Computed values

We ran DFT-LDA on a substitutional Tl impurity at the In site (Tl_In) in Ga₂In₂Mg₇ (space group C2/m, #12) (1 in every 6 substituted) and found that its density of states within about 0.4 eV of the Fermi level is 0.351 states/eV per atom.
We ran r²SCAN+rVV10 on a substitutional Fe impurity at the Pt site (Fe_Pt) (next to 1 S, 1 Se and 4 Te) in Pt₄SSe₄Te₃ (space group P1, #1) (1 in every 8 substituted) and found that its density of states within about 0.4 eV of the Fermi level is 0.271 states/eV per atom, its spin polarisation near the Fermi level is -15.43 %, its net spin moment of the cell is 1.11 μB and its largest spin moment on one atom is 1.426 μB.
We ran r2SCAN meta-GGA on MnSr₃N₃ (space group P6₃/m, #176) and found that its density of states within about 0.4 eV of the Fermi level is 0.353 states/eV per atom, its spin polarisation near the Fermi level is 77.86 % and its largest spin moment on one atom is 1.382 μB.
We ran r2SCAN meta-GGA on a substitutional K impurity at the La site (K_La) (6-fold site) in RuLa₃Te₂ (space group I4/mmm, #139) (1 in every 15 substituted) and found that its density of states within about 0.4 eV of the Fermi level is 0.391 states/eV per atom.
When In₃Rh₂Ti₃ (space group P6̄2m, #189) is calculated with r2SCAN meta-GGA, the density of states within about 0.4 eV of the Fermi level is 0.583 states/eV per atom.
We ran DFT-LDA on Zr substituting for Mo in VMoO5 (space group P4/n) (1 in 4) and found that its density of states within about 0.4 eV of the Fermi level is 0.210 states/eV per atom, its net spin moment of the cell is 0.000 μB and its largest spin moment on one atom is 0.000 μB.
We ran DFT (PBEsol) on a substitutional Al impurity at the Pt site (Al_Pt) in L12-ordered Pt₃Cr (1 in every 24 substituted) and found that its density of states within about 0.4 eV of the Fermi level is 0.945 states/eV per atom, its spin polarisation near the Fermi level is 67.25 % and its largest spin moment on one atom is 2.845 μB.
When a neutral Ni-on-Hf antisite defect (Ni_Hf) in Al₃Ni₄Hf (space group R3̄m, #166) (32 atoms per supercell) is calculated with r2SCAN meta-GGA, the density of states within about 0.4 eV of the Fermi level is 0.519 states/eV per atom.
We ran vdW-DF-cx on a substitutional Pd impurity at the Ag site (Pd_Ag) (12-fold site) in Al₇Ag₅Sr (space group Imm2, #44) (20% Pd substitution) and found that its density of states within about 0.4 eV of the Fermi level is 0.300 states/eV per atom.
We ran DFT (PBEsol) on Li substituting for Sn in SnC (space group R-3m) (1 in 14) and found that its density of states within about 0.4 eV of the Fermi level is 0.169 states/eV per atom.
When Ni₁₂AuCo₁₄ (space group I4/mmm, #139) is calculated with optPBE-vdW, the density of states within about 0.4 eV of the Fermi level is 1.121 states/eV per atom, the spin polarisation near the Fermi level is -63.96 % and the largest spin moment on one atom is 1.677 μB.
When Ni₂Os₂Y₄SiGe₇ (space group Cm, #8) is calculated with HSE06 hybrid DFT (remark: doubtful: this method may have relaxed the cell to another structure than the given one), the density of states within about 0.4 eV of the Fermi level is 0.361 states/eV per atom.
We ran OFR2 on a neutral In vacancy in Sc3InO (space group Pm-3m) (35-atom cell) and found that its density of states within about 0.4 eV of the Fermi level is 0.733 states/eV per atom.
We ran BLYP on a substitutional Pb impurity at the In site (Pb_In) in InAuCa (space group Pnma, #62) (25% Pb substitution) and found that its density of states within about 0.4 eV of the Fermi level is 0.479 states/eV per atom.
We ran DFT (PBEsol) on a substitutional Nb impurity at the Hf site (Nb_Hf) in Ag₂TiHf (space group P4mm, #99) (1 in every 8 substituted) and found that its density of states within about 0.4 eV of the Fermi level is 0.587 states/eV per atom.
When a neutral Pt-site vacancy (V_Pt) in PtScMg (space group Pnma, #62) (24 atoms per supercell) is calculated with DFT-LDA, the density of states within about 0.4 eV of the Fermi level is 0.746 states/eV per atom.
When Si substituting for Ge (site 2 of 7) in Sn5Ge7 (space group Cm) (7.14% Si) is calculated with r²SCAN+D3(BJ)-ATM, the density of states within about 0.4 eV of the Fermi level is 0.065 states/eV per atom.
We ran rev-vdW-DF2 on GaMn₃Hf₃Sb₂ (space group P6̄2m, #189) and found that its density of states within about 0.4 eV of the Fermi level is 0.726 states/eV per atom, its spin polarisation near the Fermi level is -31.83 % and its largest spin moment on one atom is 2.868 μB.
When La4PdZn (space group P4/mcc) is calculated with HSE06 hybrid DFT (remark: doubtful: it relaxed to a cell whose proportions differ from the given one's by over 8%), the density of states within about 0.4 eV of the Fermi level is 1.048 states/eV per atom.
We ran DFT (PBEsol) on a substitutional N impurity at the O site (N_O) (next to 2 Sc, 1 V and 1 Zn) in VZnScO₄ (space group Imma, #74) (1 in every 16 substituted) and found that its density of states within about 0.4 eV of the Fermi level is 0.329 states/eV per atom, its spin polarisation near the Fermi level is 77.59 %, its net spin moment of the cell is 6.871 μB and its largest spin moment on one atom is 1.524 μB.
When Ag₄Au₃Mg₂ (space group C2/m, #12) is calculated with r²SCAN+SOC, the density of states within about 0.4 eV of the Fermi level is 0.264 states/eV per atom.
When Zr2VGe6 (space group C222) is calculated with SG4, the density of states within about 0.4 eV of the Fermi level is 0.407 states/eV per atom.
When Sn₂CuRhBa (space group F222, #22) is calculated with SG4, the density of states within about 0.4 eV of the Fermi level is 0.698 states/eV per atom.
We ran r2SCAN meta-GGA on a neutral interstitial O atom (Oᵢ) in Hf₆ScN₈ (space group Fm3̄m, #225) (30 atoms per supercell) and found that its density of states within about 0.4 eV of the Fermi level is 0.137 states/eV per atom.